{"compound": "nickel sulfarsenide", "space_group": "Pmn2₁", "method": "r2SCAN meta-GGA", "nickel 3d occupation number per atom": 8.7, "occupied Ni 3d band center relative to the Fermi level [eV]": -2.86, "arsenic 4s occupation number per atom": 1.8, "occupied As 4s band center relative to the Fermi level [eV]": -11.40, "arsenic 4p occupation number per atom": 3.3, "occupied As 4p band center relative to the Fermi level [eV]": -4.35}
{"compound": "Ca₂Pd₃AgSb₄", "space_group": "P4̄m2", "method": "r2SCAN meta-GGA", "antimony 5p occupation number per atom": 3.8, "occupied Sb 5p band center relative to the Fermi level [eV]": -3.33}
{"compound": "ScHfZr₄Ge₄", "space_group": "P4/m", "method": "r2SCAN meta-GGA", "germanium 4s occupation number per atom": 1.3, "occupied Ge 4s band center relative to the Fermi level [eV]": -9.02, "germanium 4p occupation number per atom": 3.0, "occupied Ge 4p band center relative to the Fermi level [eV]": -2.96}
{"compound": "Sc₂Rh₂Ga₃", "space_group": "C2/m", "method": "r2SCAN meta-GGA", "gallium 4p occupation number per atom": 2.3, "occupied Ga 4p band center relative to the Fermi level [eV]": -3.36}
{"compound": "SrCa2AgN", "space_group": "P4/mmm", "method": "r2SCAN+rVV10", "silver 4d occupation number per atom": 9.9, "occupied Ag 4d band center relative to the Fermi level [eV]": -4.85, "nitrogen 2p occupation number per atom": 4.9, "occupied N 2p band center relative to the Fermi level [eV]": -1.93}
{"compound": "Dy6Co2Ga", "space_group": "Immm", "method": "r2SCAN meta-GGA", "dysprosium 5d occupation number per atom": 2.1, "occupied Dy 5d band center relative to the Fermi level [eV]": -1.53, "cobalt 3d occupation number per atom": 7.9, "occupied Co 3d band center relative to the Fermi level [eV]": -1.67, "gallium 4s occupation number per atom": 1.2, "occupied Ga 4s band center relative to the Fermi level [eV]": -6.21}
{"compound": "La3ZnAl2", "space_group": "P-3m1", "method": "r2SCAN meta-GGA", "lanthanum 5d occupation number per atom": 2.4, "occupied La 5d band center relative to the Fermi level [eV]": -1.69, "lanthanum 4f occupation number per atom": 0.1, "occupied La 4f band center relative to the Fermi level [eV]": -0.89, "zinc 3d occupation number per atom": 10, "occupied Zn 3d band center relative to the Fermi level [eV]": -7.15}
{"compound": "Sr(VO)₂(AsO₄)₂", "space_group": "P2₁2₁2₁", "method": "r2SCAN+U", "oxygen 2p occupation number per atom": 4.9, "O 2p-band center vs. VBM (occupied states) [eV]": -3.61}
{"compound": "NaBa₃Pu₂O₉", "space_group": "P1", "method": "r2SCAN+U", "barium 5p occupation number per atom": 5.9, "Ba 5p-band center vs. VBM (occupied states) [eV]": -11.46, "plutonium 6d occupation number per atom": 1.7, "Pu 6d-band center vs. VBM (occupied states) [eV]": -3.49, "plutonium 5f occupation number per atom": 4.7, "Pu 5f-band center vs. VBM (occupied states) [eV]": -1.84}
{"compound": "C3H4ON2S", "space_group": "P-1", "method": "r2SCAN+rVV10", "carbon 2p occupation number per atom": 2.2, "C 2p-band center vs. VBM (occupied states) [eV]": -6.44, "hydrogen 1s occupation number per atom": 0.6, "H 1s-band center vs. VBM (occupied states) [eV]": -7.26, "oxygen 2p occupation number per atom": 4.6, "O 2p-band center vs. VBM (occupied states) [eV]": -4.17}
{"compound": "Hf₂Rh₄Pt₂B", "space_group": "I4/mmm", "method": "r2SCAN meta-GGA", "hafnium 5d occupation number per atom": 2.8, "occupied Hf 5d band center relative to the Fermi level [eV]": -3.36, "rhodium 4d occupation number per atom": 8.3, "occupied Rh 4d band center relative to the Fermi level [eV]": -2.86, "platinum 5d occupation number per atom": 8.8, "occupied Pt 5d band center relative to the Fermi level [eV]": -4.17}
{"compound": "KCoTeO₆", "space_group": "P312", "method": "r2SCAN+U", "potassium 3p occupation number per atom": 6.0, "K 3p-band center vs. VBM (occupied states) [eV]": -10.46, "cobalt 3d occupation number per atom": 6.8, "Co 3d-band center vs. VBM (occupied states) [eV]": -4.34, "tellurium 5s occupation number per atom": 0.7, "Te 5s-band center vs. VBM (occupied states) [eV]": -8.96}
{"compound": "MgCu₅", "space_group": "C2/m", "method": "r2SCAN meta-GGA", "copper 3d occupation number per atom": 9.8, "occupied Cu 3d band center relative to the Fermi level [eV]": -3.12}
{"compound": "CuMgMn₃O₈", "space_group": "C2/m", "method": "r2SCAN+U", "copper 3d occupation number per atom": 9.0, "Cu 3d-band center vs. VBM (occupied states) [eV]": -4.96, "manganese 3d occupation number per atom": 4.8, "Mn 3d-band center vs. VBM (occupied states) [eV]": -4.09, "oxygen 2p occupation number per atom": 5.0, "O 2p-band center vs. VBM (occupied states) [eV]": -3.29}
{"compound": "Rb4TlLa3O8", "space_group": "R-3m", "method": "r2SCAN meta-GGA", "rubidium 4p occupation number per atom": 5.9, "Rb 4p-band center vs. VBM (occupied states) [eV]": -9.98, "thallium 6s occupation number per atom": 0.9, "Tl 6s-band center vs. VBM (occupied states) [eV]": -4.65, "thallium 6p occupation number per atom": 0.8, "Tl 6p-band center vs. VBM (occupied states) [eV]": -1.91}
{"compound": "ThP", "space_group": "Fm-3m", "method": "r2SCAN meta-GGA", "thorium 6d occupation number per atom": 2.7, "thorium 5f occupation number per atom": 0.5, "occupied Th 5f band center relative to the Fermi level [eV]": -2.00, "phosphorus 3p occupation number per atom": 3.6, "occupied P 3p band center relative to the Fermi level [eV]": -3.19}